Computed values

When F on O's site next to Zn on Sn's site in rutile SnO2 (P42/mnm) (charge 0, spin 1/2, about Cs symmetry, nucleus: Sn with 6 O at 2.06 to 2.07 Å, 4.81 Å from the atom with the most spin, mean of 2 alike) is calculated with DFT-HSE06, the net spin on the atom (in its Voronoi cell) is 0.000 electrons.
We ran r²SCAN on HSE06 geometries on B on C's site next to interstitial H in 3C-SiC (F-43m) (3C polytype, charge +1, spin 1/2, about C2v symmetry, nucleus: C with 4 Si at 1.87 to 1.89 Å, 3.12 Å from the atom with the most spin, mean of 4 alike) (remark: probably depends on the cell's size) and found that its net spin on the atom (in its Voronoi cell) is 0.023 electrons.
When Te on Si's site next to Te on Si's site in diamond cubic Si (Fd-3m) (charge +1, spin 1/2, about C3v symmetry, nucleus: Si with 3 Si at 2.33 to 2.35 Å and 1 Te at 2.57 Å, 4.88 Å from the atom with the most spin, mean of 3 alike) is calculated with r²SCAN on HSE06 geometries (remark: probably depends on the cell's size), the net spin on the atom (in its Voronoi cell) is 0.012 electrons.
We ran DD-PBE0 on HSE06 geometries on Ti substituting for Hf adjacent to Zr substituting for Hf in ferroelectric orthorhombic hafnia (charge -2, spin 1, about C1 symmetry, nucleus: Hf with 7 O at 2.06 to 2.28 Å, 3.51 Å from the atom with the most spin) (remark: the electron may be partly the host's own) and found that its net spin on the atom (in its Voronoi cell) is 0.003 electrons.
When Fe substituting for Mg in MgO (magnesia) (charge -1, spin 3/2, about D2h symmetry, nucleus: Fe with 6 O at 2.22 to 2.23 Å, part of the defect and with the most spin) is calculated with r²SCAN on HSE06 geometries, the net spin on the atom (in its Voronoi cell) is 2.836 electrons.
When Hg substituting for Ga in beta-gallium(III) oxide (charge 0, spin 1/2, on the Ga site with 6 O at a mean 2.00 Å, about C1 symmetry, nucleus: Hg with 6 O at 2.10 to 2.40 Å, part of the defect and with the most spin) is calculated with PBEsol on HSE06 geometries, the net spin on the atom (in its Voronoi cell) is 0.249 electrons.
When S substituting for O adjacent to a vacancy on the O sublattice in alpha-quartz silicon dioxide (charge -1, spin 1/2, about C1 symmetry, nucleus: Si with 4 O at 1.58 to 1.62 Å, 5.18 Å from the atom with the most spin) is calculated with DD-PBE0 on HSE06 geometries (remark: a lower, rearranged state exists), the net spin on the atom (in its Voronoi cell) is 0.006 electrons.
We ran r²SCAN on HSE06 geometries on Pd substituting for Si in zinc-blende Si0.5Ge0.5 (an ordered alloy, charge -1, spin 1/2, about C1 symmetry, nucleus: Pd with 4 Ge at 2.39 to 2.42 Å, part of the defect and with the most spin) (remark: not the lowest state that a search found; the ground state is unsure; sensitive to the k-mesh) and found that its net spin on the atom (in its Voronoi cell) is 0.223 electrons.
When W substituting for Ga in GaP (gallium(III) phosphide) (charge +1, spin 1, about Td symmetry, nucleus: P with 4 Ga at 2.35 to 2.37 Å, 5.94 Å from the atom with the most spin, mean of 12 alike) is calculated with PBEsol on HSE06 geometries, the net spin on the atom (in its Voronoi cell) is 0.006 electrons.
We ran PBEsol on HSE06 geometries on F substituting for O adjacent to a N-on-O antisite defect in sinoite (disilicon dinitride oxide) (charge +1, spin 1/2, about Cs symmetry, nucleus: Si with 4 N at 1.70 to 1.74 Å, 1.7 Å from the atom with the most spin, mean of 2 alike) and found that its net spin on the atom (in its Voronoi cell) is 0.003 electrons.
We ran r²SCAN on HSE06 geometries on a Rh interstitial in beta-silicon nitride (charge +2, spin 1/2, about Ci symmetry, nucleus: Si with 4 N at 1.72 to 1.80 Å, 3.45 Å from the atom with the most spin, mean of 2 alike) and found that its net spin on the atom (in its Voronoi cell) is 0.000 electrons.
When Be substituting for Al adjacent to a vacancy on the N sublattice in AlN (aluminum nitride) (charge -1, spin 1/2, about Cs symmetry, nucleus: Al with 3 N at 1.92 to 1.96 Å, 2.98 Å from the atom with the most spin, mean of 2 alike) is calculated with DFT-HSE06, the net spin on the atom (in its Voronoi cell) is 0.156 electrons, the net s spin on the atom (in its PAW sphere) is 0.009 electrons, the net p spin on the atom (in its PAW sphere) is 0.027 electrons and the net d spin on the atom (in its PAW sphere) is 0.015 electrons.
When Mn substituting for Ga adjacent to Sc substituting for Ga in GaN (gallium(III) nitride) (charge +1, spin 3/2, about Cs symmetry, nucleus: Ga with 4 N at 1.93 to 1.98 Å, 3.25 Å from the atom with the most spin, mean of 2 alike) is calculated with r²SCAN on HSE06 geometries, the net spin on the atom (in its Voronoi cell) is 0.006 electrons.
When F substituting for O adjacent to Ta substituting for Hf in ordered Hf0.5Zr0.5O2 (Pc, No. 7) (polar orthorhombic phase, Hf and Zr in alternate (001) planes, charge -1, spin 1/2, on the O site with 2 Hf and 2 Zr at a mean 2.19 Å, about C1 symmetry, nucleus: Zr with 7 O at 2.04 to 2.31 Å, 3.17 Å from the atom with the most spin) is calculated with r²SCAN on HSE06 geometries (remark: this charge is never the stable one), the net spin on the atom (in its Voronoi cell) is 0.102 electrons.
When an As-on-Ga antisite defect adjacent to a Ga-on-As antisite defect in GaAs (gallium(III) arsenide) (charge -1, spin 1/2, about C3v symmetry, nucleus: As with 4 Ga at 2.45 to 2.46 Å, 3.93 Å from the atom with the most spin, mean of 6 alike) is calculated with DD-PBE0 on HSE06 geometries (remark: this charge is never the stable one), the net spin on the atom (in its Voronoi cell) is 0.015 electrons.
We ran r²SCAN on HSE06 geometries on Ga on Ge's site next to N on Ge's site in diamond-cubic Ge (Fd-3m) (at the measured lattice, charge -1, spin 1/2, about C3v symmetry, nucleus: Ga with 1 N at 2.14 Å and 3 Ge at 2.48 Å, part of the defect, 3.4 Å from the atom with the most spin) (remark: the cell is far too small for this state; sensitive to the k-mesh) and found that its net spin on the atom (in its Voronoi cell) is 0.022 electrons.